DFT-r2SCAN predicts that LuNiF5 (space group C2/c, monoclinic) has a ⟨d⟩ from the Ni site to its 6 NNs of 1.991 Å.

rVV10 predicts that NiSbSe4 (space group C2/m) has a ⟨d⟩ from the Ni site to its 6 NNs of 2.480 Å.